Computed values

crystal & space group & system & functional & remark & result \\
\hline
ordered Sn$_{0.2}$Si$_{0.8}$C & Cm & -1% strain applied along the [010] axis & GFN1-xTB (tight binding) & doubtful & orientationally averaged effective hole mass (harmonic average) 0.919 mₑ \\
ordered AlP$_{0.5}$As$_{0.5}$ & P3m1 & -1.5% (11-20) biaxial strain & PBE+D3 & - & orientationally averaged effective hole mass (harmonic average) 0.361 mₑ; strain energy per atom 4.919 meV per atom; direction-averaged in-plane stress σ$_{ip}$ (positive for tension) -2.412 GPa \\
ordered Sn$_{0.75}$Ge$_{0.25}$O$_{2}$ & C2/m & +3% (001) biaxial strain & PBE & - & orientationally averaged effective hole mass (harmonic average) 2.394 mₑ \\
ordered Ga$_{0.125}$Al$_{0.875}$As$_{0.5}$Sb$_{0.5}$ & Cm & - & optB88-vdW & - & orientationally averaged effective hole mass (harmonic average) 0.200 mₑ \\
β-mercurous molybdate & - & +2.4% strain along [001], no Poisson relaxation & rev-vdW-DF2 & - & orientationally averaged effective hole mass (harmonic average) 0.809 mₑ \\
ScGe$_{2}$SbTe$_{5}$ & P3m1 & - & rev-vdW-DF2 & - & orientationally averaged effective hole mass (harmonic average) 0.112 mₑ \\
Cd$_{2}$ZnTe$_{3}$ & Imm2 & -3% (010) biaxial strain & PW91 & - & orientationally averaged effective hole mass (harmonic average) 0.181 mₑ \\
ZrGeO4 & I-4m2 & at 2 GPa & PBE & - & orientationally averaged effective hole mass (harmonic average) 5.089 mₑ \\